## (CH9N6)(C2H3O2N6) (space group P-1)
derived from HSE06+D3, and from the Bethe-Salpeter equation (on r2SCAN's bands, from G0W0's gap), with any spin-orbit correction results
photon energy of the first bright exciton, with its try's spin-orbit shift: 4.96 eV

## bixbyite-type Pm2O3
derived from HSE06, and from the Bethe-Salpeter equation (on r2SCAN's bands, from G0W0's gap), with any spin-orbit correction results
photon energy of the first bright exciton, with its try's spin-orbit shift: 5.21 eV

## layered LiCoO2 (space group R-3m)
derived from the Bethe-Salpeter equation (on r2SCAN's bands, from G0W0's gap), with any spin-orbit correction results
photon energy of the first bright exciton, with its try's spin-orbit shift: 2.49 eV

## Sr14Sn3As12 (space group R3)
derived from HSE06, and from the Bethe-Salpeter equation (on r2SCAN's bands, from G0W0's gap), with any spin-orbit correction results
photon energy of the first bright exciton, with its try's spin-orbit shift: 1.63 eV

## jeppeite (K2Ti6O13) (space group C2/m)
derived from the Bethe-Salpeter equation (on r2SCAN's bands, from G0W0's gap), with any spin-orbit correction results
photon energy of the first bright exciton, with its try's spin-orbit shift: 4.03 eV

## corundum-type Mg4Ta2O9
derived from HSE06, and from the Bethe-Salpeter equation (on r2SCAN's bands, from G0W0's gap), with any spin-orbit correction results
photon energy of the first bright exciton, with its try's spin-orbit shift: 5.80 eV

## pyrochlore Sc2Ge2O7
derived from HSE06, and from the Bethe-Salpeter equation (on r2SCAN's bands, from G0W0's gap), with any spin-orbit correction results
photon energy of the first bright exciton, with its try's spin-orbit shift: 5.83 eV

## Sr2SnO4 (space group Cmce)
derived from HSE06, and from the Bethe-Salpeter equation (on r2SCAN's bands, from G0W0's gap), with any spin-orbit correction results
photon energy of the first bright exciton, with its try's spin-orbit shift: 5.18 eV